Q: What does r2SCAN give for TbAuAl (Pnma, #62)?
A: The terbium 5d density of states at the Fermi energy per eV per terbium atom is 0.79, the gold 5d density of states at the Fermi energy per eV per gold atom is 0.086 and the aluminum 3p density of states at the Fermi energy per eV per aluminum atom is 0.43.

Q: What does r2SCAN give for Ti2VAlC (P4/mmm)?
A: The titanium 3d density of states at the Fermi energy per eV per titanium atom is 0.43, the vanadium 3d density of states at the Fermi energy per eV per vanadium atom is 0.30, the aluminum 3p density of states at the Fermi energy per eV per aluminum atom is 0.038 and the carbon 2p density of states at the Fermi energy per eV per carbon atom is 0.015.

Q: What does r2SCAN give for Ti5Mo4Pd (P4/mmm)?
A: The titanium 3d density of states at the Fermi energy per eV per titanium atom is 1.10, the molybdenum 4d density of states at the Fermi energy per eV per molybdenum atom is 1.26 and the palladium 4d density of states at the Fermi energy per eV per palladium atom is 0.17.

Task: estimate the r2SCAN result for CaLaRh2 (P4/mmm).
Answer: calcium 3d density of states at the Fermi energy per eV per calcium atom 0.15, lanthanum 5d density of states at the Fermi energy per eV per lanthanum atom 0.32, lanthanum 4f density of states at the Fermi energy per eV per lanthanum atom 0.031 and rhodium 4d density of states at the Fermi energy per eV per rhodium atom 0.21

Task: estimate the r2SCAN result for Sr3Pt2Si4 (C2/m).
Answer: strontium 4d density of states at the Fermi energy per eV per strontium atom 0.23, platinum 5d density of states at the Fermi energy per eV per platinum atom 0.17 and silicon 3p density of states at the Fermi energy per eV per silicon atom 0.24

Task: estimate the r2SCAN result for Hf6CN (P-31c, #163).
Answer: hafnium 5d density of states at the Fermi energy per eV per hafnium atom 0.77, carbon 2p density of states at the Fermi energy per eV per carbon atom 0.20 and nitrogen 2p density of states at the Fermi energy per eV per nitrogen atom 0.11

Q: What does r2SCAN give for AgAuTe (F-43m, #216)?
A: The silver 4d density of states at the Fermi energy per eV per silver atom is 0.004, the gold 5d density of states at the Fermi energy per eV per gold atom is 0.032, the tellurium 5s density of states at the Fermi energy per eV per tellurium atom is 0.00 and the tellurium 5p density of states at the Fermi energy per eV per tellurium atom is 0.10.

Q: What does r2SCAN give for La3PtIn (C2/m)?
A: The lanthanum 5d density of states at the Fermi energy per eV per lanthanum atom is 0.89, the lanthanum 4f density of states at the Fermi energy per eV per lanthanum atom is 0.10, the platinum 5d density of states at the Fermi energy per eV per platinum atom is 0.10, the indium 5s density of states at the Fermi energy per eV per indium atom is 0.051 and the indium 5p density of states at the Fermi energy per eV per indium atom is 0.45.

Task: estimate the r2SCAN result for Zr2NiSi2 (C2/m, #12).
Answer: zirconium 4d density of states at the Fermi energy per eV per zirconium atom 1.03, nickel 3d density of states at the Fermi energy per eV per nickel atom 0.55 and silicon 3p density of states at the Fermi energy per eV per silicon atom 0.16

Q: What does r2SCAN give for Sc6RuGa2 (P-62m, #189)?
A: The scandium 3d density of states at the Fermi energy per eV per scandium atom is 0.75, the ruthenium 4d density of states at the Fermi energy per eV per ruthenium atom is 0.22, the gallium 4s density of states at the Fermi energy per eV per gallium atom is 0.014 and the gallium 4p density of states at the Fermi energy per eV per gallium atom is 0.35.

Q: What does r2SCAN give for HfTaNb2 (Fm-3m)?
A: The hafnium 5d density of states at the Fermi energy per eV per hafnium atom is 1.43, the tantalum 5d density of states at the Fermi energy per eV per tantalum atom is 1.13 and the niobium 4d density of states at the Fermi energy per eV per niobium atom is 1.57.

Q: What does r2SCAN give for CeNiSn2 (Cmcm, #63)?
A: The cerium 5d density of states at the Fermi energy per eV per cerium atom is 0.58, the cerium 4f density of states at the Fermi energy per eV per cerium atom is 0.50, the nickel 3d density of states at the Fermi energy per eV per nickel atom is 0.49, the tin 5s density of states at the Fermi energy per eV per tin atom is 0.031 and the tin 5p density of states at the Fermi energy per eV per tin atom is 0.24.

Q: What does r2SCAN give for CaScZr2N4 (Imma, #74)?
A: The calcium 3d density of states at the Fermi energy per eV per calcium atom is 0.10, the scandium 3d density of states at the Fermi energy per eV per scandium atom is 0.29, the zirconium 4d density of states at the Fermi energy per eV per zirconium atom is 0.30 and the nitrogen 2p density of states at the Fermi energy per eV per nitrogen atom is 0.058.

Task: estimate the r2SCAN result for Sr2Mg6Al3 (P-62m, #189).
Answer: strontium 4d density of states at the Fermi energy per eV per strontium atom 0.67 and aluminum 3p density of states at the Fermi energy per eV per aluminum atom 1.05

Task: estimate the r2SCAN result for Pd2PtZn4 (Cmmm, #65).
Answer: palladium 4d density of states at the Fermi energy per eV per palladium atom 0.16, platinum 5d density of states at the Fermi energy per eV per platinum atom 0.20 and zinc 3d density of states at the Fermi energy per eV per zinc atom 0.007

Q: What does r2SCAN give for Sc4RuRh2Sn (R-3m, #166)?
A: The scandium 3d density of states at the Fermi energy per eV per scandium atom is 0.24, the ruthenium 4d density of states at the Fermi energy per eV per ruthenium atom is 0.36, the rhodium 4d density of states at the Fermi energy per eV per rhodium atom is 0.41, the tin 5s density of states at the Fermi energy per eV per tin atom is 0.051 and the tin 5p density of states at the Fermi energy per eV per tin atom is 0.21.